First-principles data

## CdZn3As4O14 (P1, #1)
MACE-MPA-0 (machine-learned potential) results
remark: doubtful: the cell and its end members may not have kept one structure
mixing enthalpy with respect to C2/c Zn2As2O7 and C2/c Cd2As2O7: 6.726 meV atom⁻¹

## Cd3ZnAs4O14 (C2, #5)
HSE06 results
remark: doubtful: the cell and its end members may not have kept one structure
mixing enthalpy with respect to C2/c Zn2As2O7 and C2/c Cd2As2O7: 5.043 meV atom⁻¹